Calculated properties

Calculations on atomic H adsorbed on Al/Sc-terminated Al3Sc(111) precovered with 13.8 Al per nm² (simulation cell of 1.16 nm² in the surface plane) with optB88-vdW//rev-vdW-DF2 (remark: the same calculation in rev-vdW-DF2 missed its lab check on clean surfaces) yield a formation energy with H2(g) as the reference state of 0.06 eV and a ΔE_ads relative to the clean surface (positive = weaker adsorption) of 0.49 eV.

With r²SCAN, we obtain for an In atom (bonded to 5 O; 3.75 Å from the defect) at interstitial H (charge +1; as a hydroxyl; nearest metals Zn at 2.3 Å, Zn at 2.5 Å, In at 2.7 Å, Zn at 2.7 Å and In at 2.9 Å) in a-InZnO (In:Zn = 1:1) (remark: such values missed their lab check, which had only other elements; a learned potential made the glass; includes a lasting rearrangement of the glass) a ¹¹⁵In NMR quadrupolar coupling parameter C_Q of 250 MHz and a quadrupole asymmetry parameter η of 0.77.